DFT results

MoNiP (P-62m, hexagonal), Cu$_\text{Ni}$, 1-in-9 replacement / DFT-PBEsol / energy of substitution: 1.11 eV
Hf$_{3}$Sb (P6$_{3}$/mmc, hexagonal), Bi$_\text{Sb}$, 1-in-6 replacement / DFT (LDA) (remark: doubtful: it includes the strain energy of another functional's geometry) / energy of substitution: 0.91 eV
NbWSe$_{3}$Te (P3m1, trigonal), Ta$_\text{W}$, 1-in-4 replacement / DFT-PBE (remark: doubtful: it includes the strain energy of another functional's geometry) / energy of substitution: -1.10 eV
In$_{2}$Ga$_{2}$SSe$_{3}$ (P3m1, trigonal), Br$_\text{S}$, 1-in-4 replacement / DFT-r2SCAN (remark: doubtful: it includes the strain energy of another functional's geometry) / energy of substitution: 0.92 eV
Sc$_{6}$MgCdC$_{2}$ (Fm-3m, cubic), In$_\text{Mg}$, 1-in-4 replacement / DFT-PBEsol / energy of substitution: -2.07 eV
KCoO$_{2}$ (Cmme, orthorhombic), Pb$_\text{Co}$, 1-in-8 replacement / DFT-r2SCAN (remark: doubtful: it includes the strain energy of another functional's geometry) / energy of substitution: 1.68 eV
Hf$_{3}$Zr$_{2}$N$_{5}$ (C2/m, monoclinic), C$_\text{N}$ (next to 6 Hf), 1-in-15 replacement / SevenNet-l3i5 (machine-learned potential) / energy of substitution: 1.26 eV
CsAl$_{3}$ (F222, orthorhombic), Pb$_\text{Al}$ (4-fold site), 1-in-18 replacement / PET-OMat-S (machine-learned potential) / energy of substitution: -0.12 eV